a mean-field microkinetic model on rev-vdW-DF2 (worse than guessing on published processes) gives thermal ALD of Mo on Mo(110) from MoOF4, then SiH4 (doses: 10 Pa for 2 s then 100 Pa for 10 s, with 5 s purges) (remark: this model missed its lab check; some by-products' volatility is assumed; rests on which adsorbates are assumed to crowd each other; the precursor may go on decomposing, so the real window may end far lower; the film may be impure; by-products leave only because the model's crowding weakens their binding) an ALD window upper limit (scan range 50–400 °C) of 400 °C.
a mean-field microkinetic model on optB88-vdW//rev-vdW-DF2 (worse than guessing on published processes) gives thermal ALD of Ru on Ru(0001) from Ru(EtCp)(dmpd), then O2, then H2 (doses: 10 Pa for 2 s then 100 Pa for 10 s then 100 Pa for 10 s, with 5 s purges, dmpd: 2,4-dimethylpentadienyl) (remark: this model missed its lab check; the model has no sink for the precursor's carbon, so any that stays limits growth; no sign that the precursor is stable) an ALD window upper limit (scan range 50–400 °C) of 400 °C.
a mean-field microkinetic model on optB88-vdW//rev-vdW-DF2 (worse than guessing on published processes) predicts that thermal ALD of Ir on Ir(111) from Ir(C2H4)2Cp, then O2, then H2 (doses: 10 Pa for 2 s then 100 Pa for 10 s then 100 Pa for 10 s, with 5 s purges) (remark: this model missed its lab check; the model has no sink for the precursor's carbon, so any that stays limits growth; no sign that the precursor is stable; near this end, the outcome rests on a by-product's vapour pressure, which is very unsure) has an ALD window upper limit (scan range 50–400 °C) of 375 °C.
a mean-field microkinetic model on optB88-vdW//rev-vdW-DF2 (worse than guessing on published processes) gives thermal atomic layer deposition of Rh on Rh(111) using [RhCl(CO)2]2, CH3CH2I and H2, pulsed in that order (doses: 10 Pa for 2 s then 100 Pa for 10 s then 100 Pa for 10 s, with 5 s purges) (remark: this model missed its lab check; the model has no sink for the precursor's carbon, so any that stays limits growth; no sign that the precursor is stable) an ALD window upper limit (scan range 50–400 °C) of 275 °C.